{"compound": "elementary step BH3* + F* → BH2* + HF* on Ir(111)", "method": "r2SCAN+rVV10//rev-vdW-DF2", "remark": "the same calculation in rev-vdW-DF2 missed its lab check", "Ea relative to separately adsorbed reactants [eV]": 0.54}
{"compound": "elementary step Mo(CH2CHCH2)4* + H* → Mo(CH2CHCH2)3* + CH3CHCH2* on Mo(110)", "method": "rev-vdW-DF2", "remark": "this method missed its lab check; a lower path, on which other bonds change too, may exist; only an estimate, as no saddle converged; further bonds break past the saddle", "Ea relative to separately adsorbed reactants [eV]": 1.60}
{"compound": "reaction Ru(dmbd)(CO)3* + O* → Ru(dmbd)(CO)2* + CO2* on Ru(0001) precovered with 7.5 O per nm²", "system": "1.59 nm² cell, dmbd: 2,3-dimethylbutadiene", "method": "optB88-vdW//rev-vdW-DF2", "remark": "the same calculation in rev-vdW-DF2 missed its lab check on clean surfaces' barriers; an adsorbed state may be short-lived; the barrier may be too high, as the path starts above the reactants' lowest state; only an estimate, as no saddle converged", "Ea relative to separately adsorbed reactants [eV]": 2.89}
{"compound": "elementary step WHF5* + H* → WF5* + H2* on W(110)", "method": "RPBE//rev-vdW-DF2", "remark": "only an estimate, as no saddle converged", "Ea relative to separately adsorbed reactants [eV]": 0.71}
{"compound": "the reaction iPr-amd* + O* → CH3CH(CH3)NC(CH3)NC(CH3)CH3* + OH* on Cu(111)", "system": "iPr-amd: N,N'-diisopropylacetamidinate", "method": "rev-vdW-DF2", "remark": "this method missed its lab check", "Ea relative to separately adsorbed reactants [eV]": 0.88}
{"compound": "c-[C(C)CHCHCHCH]* + O* → c-[C(C)CCHCHCH]* + OH* on Rh(111)", "method": "r2SCAN+rVV10//rev-vdW-DF2", "remark": "the same calculation in rev-vdW-DF2 missed its lab check; the slab's lower magnetic state isn't used", "Ea relative to separately adsorbed reactants [eV]": 1.83}
{"compound": "elementary step C2H4* + O* → CH2CH* + OH* on Ni(111)", "method": "rev-vdW-DF2", "remark": "this method missed its lab check", "Ea relative to separately adsorbed reactants [eV]": 1.24}
{"compound": "the reaction Al(C2H5)3* + ScI3* → Al(C2H5)3I* + ScI2* on Al/Sc-terminated Al3Sc(111)", "method": "rev-vdW-DF2", "remark": "this method missed its lab check", "Ea relative to separately adsorbed reactants [eV]": 1.32}